| Compound | Symmetry | Theory | Result |
|---|---|---|---|
| LaCeAl2O6 | P4/mmm | r²SCAN+U | electron effective mass m_n* (density of states) 18 m_0; effective conduction band density of states (300 K) 1.9e+21 per cm³; E(next same-spin CB) − E(lowest CB) 0.00 eV; energy of the opposite-spin conduction band minimum above the CBM 0.21 eV; hole mass 34 m_0; hole density-of-states effective mass 11 m_0 |
| Al2Ba3CeO8 | P-3m1 | r²SCAN | electron effective mass m_n* (density of states) 42 m_0; effective conduction band density of states (300 K) 6.9e+21 per cm³; E_CB2 − E_CB1 0.24 eV; hole mass 6.8 m_0; hole density-of-states effective mass 10 m_0; N_v at 300 K 8.2e+20 per cm³ |
| Cl6CsKNp | P-31c | r²SCAN+rVV10 | electron effective mass m_n* (density of states) 19 m_0; effective conduction band density of states (300 K) 2e+21 per cm³; E(next same-spin CB) − E(lowest CB) 0.00 eV; energy of the opposite-spin conduction band minimum above the CBM 0.49 eV; hole mass 28 m_0; hole density-of-states effective mass 14 m_0 |
| SrZnMn(PO4)2 | P-1 | r²SCAN+U | electron effective mass m_n* (density of states) 0.51 m_0; effective conduction band density of states (300 K) 9.2e+18 per cm³; E(next same-spin CB) − E(lowest CB) 1.15 eV; hole density-of-states effective mass 20 m_0; N_v at 300 K 2.2e+21 per cm³; separation of the two highest valence bands in the VBM spin channel 0.02 eV |
| C36H30Br2MnO2P2 | P1 | r²SCAN+rVV10 | electron effective mass m_n* (density of states) 7.3 m_0; effective conduction band density of states (300 K) 4.9e+20 per cm³; E(next same-spin CB) − E(lowest CB) 0.01 eV; energy of the opposite-spin conduction band minimum above the CBM 0.02 eV; hole density-of-states effective mass 11 m_0; N_v at 300 K 9.4e+20 per cm³ |
| Cm(NO3)(SO4)·3H2O | P2_1/m | r²SCAN+rVV10 | electron effective mass m_n* (density of states) 6.6 m_0; effective conduction band density of states (300 K) 4.3e+20 per cm³; E(next same-spin CB) − E(lowest CB) 0.16 eV; hole mass 27 m_0; hole density-of-states effective mass 15 m_0; N_v at 300 K 1.5e+21 per cm³ |
| AuO8RbS2 | C2/m | r²SCAN | electron effective mass m_n* (density of states) 10 m_0; effective conduction band density of states (300 K) 8.3e+20 per cm³; hole mass 4.7 m_0; hole density-of-states effective mass 12 m_0; N_v at 300 K 1e+21 per cm³; energy offset between the first and second valence bands 0.34 eV |
| Ra2GdSbO6 | Fm-3m | r²SCAN | electron effective mass m_n* (density of states) 0.21 m_0; effective conduction band density of states (300 K) 2.5e+18 per cm³; E(next same-spin CB) − E(lowest CB) 1.37 eV; energy of the opposite-spin conduction band minimum above the CBM 0.19 eV; hole mass 2.8 m_0; hole density-of-states effective mass 13 m_0 |
| Bi2S6ScTl3 | C2/m | r²SCAN+rVV10 | electron effective mass m_n* (density of states) 0.50 m_0; effective conduction band density of states (300 K) 8.9e+18 per cm³; E_CB2 − E_CB1 1.02 eV; hole mass 0.66 m_0; hole density-of-states effective mass 0.72 m_0; N_v at 300 K 1.5e+19 per cm³ |
| CaH12O12P6Sn | R-3 | r²SCAN+rVV10 | electron effective mass m_n* (density of states) 6.6 m_0; effective conduction band density of states (300 K) 4.2e+20 per cm³; E_CB2 − E_CB1 1.22 eV; hole mass 4.6 m_0; hole density-of-states effective mass 4.6 m_0; N_v at 300 K 2.5e+20 per cm³ |
| Ag2Cr3S8Ta | P1 | r²SCAN | electron effective mass m_n* (density of states) 6.6 m_0; effective conduction band density of states (300 K) 4.2e+20 per cm³; E(next same-spin CB) − E(lowest CB) 0.07 eV; hole mass 2.2 m_0; hole density-of-states effective mass 2.7 m_0; N_v at 300 K 1.1e+20 per cm³ |
| Na2Se2 | P-62m | r²SCAN+rVV10 | electron effective mass m_n* (density of states) 0.96 m_0; effective conduction band density of states (300 K) 2.3e+19 per cm³; E_CB2 − E_CB1 0.11 eV; hole mass 1.1 m_0; hole density-of-states effective mass 2.0 m_0; N_v at 300 K 7.1e+19 per cm³ |
| C13H9ClF5N | Pc | r²SCAN+rVV10 | electron effective mass m_n* (density of states) 1.7 m_0; effective conduction band density of states (300 K) 5.5e+19 per cm³; E_CB2 − E_CB1 0.04 eV; hole mass 32 m_0; hole density-of-states effective mass 20 m_0; N_v at 300 K 2.2e+21 per cm³ |
| HgKS3Y | Cmcm | r²SCAN+rVV10 | electron effective mass m_n* (density of states) 0.36 m_0; effective conduction band density of states (300 K) 5.4e+18 per cm³; E_CB2 − E_CB1 0.89 eV; hole mass 1.2 m_0; hole density-of-states effective mass 1.6 m_0; N_v at 300 K 5.2e+19 per cm³ |
| Ac6O12Os | R-3 | r²SCAN | electron effective mass m_n* (density of states) 6.3 m_0; effective conduction band density of states (300 K) 4e+20 per cm³; E(next same-spin CB) − E(lowest CB) 2.70 eV; energy of the opposite-spin conduction band minimum above the CBM 0.59 eV; hole mass 10 m_0; hole density-of-states effective mass 6.2 m_0 |
| Cl8CsRb2Tc | P2/m | r²SCAN+rVV10 | electron effective mass m_n* (density of states) 4.5 m_0; effective conduction band density of states (300 K) 2.4e+20 per cm³; E(next same-spin CB) − E(lowest CB) 0.86 eV; hole mass 0.31 m_0; hole density-of-states effective mass 4.3 m_0; N_v at 300 K 2.2e+20 per cm³ |
| BaCdRb2Sb2 | Pmc2_1 | r²SCAN+rVV10 | electron effective mass m_n* (density of states) 0.15 m_0; effective conduction band density of states (300 K) 1.5e+18 per cm³; E_CB2 − E_CB1 0.97 eV; hole mass 0.88 m_0; hole density-of-states effective mass 1.4 m_0; N_v at 300 K 4.2e+19 per cm³ |
| F3O5V3 | Cc | r²SCAN+U | electron effective mass m_n* (density of states) 3.9 m_0; effective conduction band density of states (300 K) 1.9e+20 per cm³; E(next same-spin CB) − E(lowest CB) 0.10 eV; energy of the opposite-spin conduction band minimum above the CBM 0.56 eV; hole mass 5.0 m_0; hole density-of-states effective mass 7.8 m_0 |
| AsCs5F2Se4 | Amm2 | r²SCAN+rVV10 | electron effective mass m_n* (density of states) 0.91 m_0; effective conduction band density of states (300 K) 2.2e+19 per cm³; E_CB2 − E_CB1 1.71 eV; hole mass 13 m_0; hole density-of-states effective mass 9.9 m_0; N_v at 300 K 7.9e+20 per cm³ |
| AgBr6IrK2 | R-3 | r²SCAN+rVV10 | electron effective mass m_n* (density of states) 1.4 m_0; effective conduction band density of states (300 K) 4.2e+19 per cm³; E_CB2 − E_CB1 1.40 eV; hole mass 2.3 m_0; hole density-of-states effective mass 4.5 m_0; N_v at 300 K 2.4e+20 per cm³ |
| Na2CdGeSe4 | C2 | r²SCAN+rVV10 | electron effective mass m_n* (density of states) 0.25 m_0; effective conduction band density of states (300 K) 3.2e+18 per cm³; E_CB2 − E_CB1 1.26 eV; hole mass 1.5 m_0; hole density-of-states effective mass 1.7 m_0; N_v at 300 K 5.4e+19 per cm³ |
| Cu10Te4S13 | Cm | r²SCAN | electron effective mass m_n* (density of states) 1.4 m_0; effective conduction band density of states (300 K) 4e+19 per cm³; E_CB2 − E_CB1 0.14 eV; hole mass 1.1 m_0; hole density-of-states effective mass 1.1 m_0; N_v at 300 K 3.1e+19 per cm³ |
| NaCrVCl6 | P-31c | r²SCAN+U | electron effective mass m_n* (density of states) 13 m_0; effective conduction band density of states (300 K) 1.2e+21 per cm³; E(next same-spin CB) − E(lowest CB) 0.00 eV; energy of the opposite-spin conduction band minimum above the CBM 1.40 eV; hole mass 32 m_0; hole density-of-states effective mass 21 m_0 |
| niobium pentafluoride (NbF5) | Pnma | r²SCAN+rVV10 | electron effective mass m_n* (density of states) 9.5 m_0; effective conduction band density of states (300 K) 7.3e+20 per cm³; E_CB2 − E_CB1 0.00 eV; hole mass 11 m_0; hole density-of-states effective mass 15 m_0; N_v at 300 K 1.4e+21 per cm³ |
| HgI3 | C2 | r²SCAN+rVV10 | electron effective mass m_n* (density of states) 0.99 m_0; effective conduction band density of states (300 K) 2.5e+19 per cm³; E_CB2 − E_CB1 0.54 eV; hole mass 1.5 m_0; hole density-of-states effective mass 3.5 m_0; N_v at 300 K 1.6e+20 per cm³ |
| CuF6Sn | P-1 | r²SCAN | electron effective mass m_n* (density of states) 17 m_0; effective conduction band density of states (300 K) 1.8e+21 per cm³; E(next same-spin CB) − E(lowest CB) 2.16 eV; hole mass 13 m_0; hole density-of-states effective mass 12 m_0; N_v at 300 K 1.1e+21 per cm³ |
| CsCaYCl6 | P312 | r²SCAN+rVV10 | electron effective mass m_n* (density of states) 7.7 m_0; effective conduction band density of states (300 K) 5.4e+20 per cm³; E_CB2 − E_CB1 0.00 eV; hole mass 8.4 m_0; hole density-of-states effective mass 14 m_0; N_v at 300 K 1.4e+21 per cm³ |
| Ba2FO3Tm | P4/nmm | r²SCAN | electron effective mass m_n* (density of states) 0.80 m_0; effective conduction band density of states (300 K) 1.8e+19 per cm³; E_CB2 − E_CB1 0.44 eV; hole mass 1.5 m_0; hole density-of-states effective mass 4.1 m_0; N_v at 300 K 2.1e+20 per cm³ |
| CaNa2O6Os | P2_1/c | r²SCAN | electron effective mass m_n* (density of states) 1.0 m_0; effective conduction band density of states (300 K) 2.6e+19 per cm³; E_CB2 − E_CB1 0.00 eV; hole mass 12 m_0; hole density-of-states effective mass 19 m_0; N_v at 300 K 2.1e+21 per cm³ |
| C15H14FeO4 | Cc | r²SCAN+rVV10 | electron effective mass m_n* (density of states) 9.7 m_0; effective conduction band density of states (300 K) 7.5e+20 per cm³; E_CB2 − E_CB1 0.00 eV; hole density-of-states effective mass 29 m_0; N_v at 300 K 3.8e+21 per cm³; energy offset between the first and second valence bands 0.00 eV |
| AsBaCaF | P4/nmm | r²SCAN+rVV10 | electron effective mass m_n* (density of states) 1.5 m_0; effective conduction band density of states (300 K) 4.7e+19 per cm³; E_CB2 − E_CB1 0.00 eV; hole mass 4.6 m_0; hole density-of-states effective mass 9.4 m_0; N_v at 300 K 7.3e+20 per cm³ |
| Ac6MnS14Si2 | P3 | r²SCAN+rVV10 | electron effective mass m_n* (density of states) 1.3 m_0; effective conduction band density of states (300 K) 3.7e+19 per cm³; E(next same-spin CB) − E(lowest CB) 0.42 eV; energy of the opposite-spin conduction band minimum above the CBM 0.02 eV; hole mass 5.9 m_0; hole density-of-states effective mass 6.0 m_0 |